Simulation summary

LiFeAlH6 [P6_3]
functional: DFT (r2SCAN)
mean electron effective mass: 0.95 electron masses

Nd3SbO7 [Cmcm]
functional: DFT (r2SCAN)
mean electron effective mass: 0.59 electron masses

Zr(C2O4)(OH)2 [C2/c]
functional: DFT (r2SCAN)
mean electron effective mass: 2.90 electron masses

iron cobaltite (Co2FeO4) [Imma]
functional: r²SCAN+U
mean electron effective mass: 2.80 electron masses

Mn7V5O16 [P21/c]
functional: r²SCAN+U
mean electron effective mass: 2.20 electron masses

C14H18Cl2N2S2 [P2_1/c]
functional: r²SCAN+rVV10
mean electron effective mass: 3.10 electron masses

LiGdW2O8 [P2/c]
functional: DFT (r2SCAN)
mean electron effective mass: 6.20 electron masses

C16H20N8O8Zn [P-1]
functional: r²SCAN+rVV10
mean electron effective mass: 6.10 electron masses

Rb3ErAc2Se6 [C2/m]
functional: r²SCAN+rVV10
mean electron effective mass: 0.56 electron masses

Pr(NO3)3·6H2O [P-1]
functional: r²SCAN+rVV10
mean electron effective mass: 23.00 electron masses

Nb2O2(Se2O5)(SeO3)2 [Pc]
functional: DFT (r2SCAN)
mean electron effective mass: 1.90 electron masses

α-hafnium nitride bromide
functional: r²SCAN+rVV10
mean electron effective mass: 0.53 electron masses

phosphorus(V) chloride (PCl5) [P4/n]
functional: r²SCAN+rVV10
mean electron effective mass: 2.10 electron masses

Cs2NaAu3F12 [R-3]
functional: DFT (r2SCAN)
mean electron effective mass: 31.00 electron masses

Rb2PaPu2S6 [C2/m]
functional: r²SCAN+rVV10
mean electron effective mass: 21.00 electron masses

Rb2AgNbSe4 [Fddd]
functional: r²SCAN+rVV10
mean electron effective mass: 2.80 electron masses